First-principles data

* 2 F added to a regular As-As bond near the interface of Al2O3 on the As-terminated (001) face of GaAs, 1.0 Å inside the GaAs from interface 1, where its top As-terminated (001) surface meets Al2O3: HISS (remark: one site in one model; shallow levels aren't counted; the passivant doesn't stay bonded at the defect; the defect moves or rebonds away from this site) stable charge from the valence band maximum to the conduction band minimum of GaAs -2 e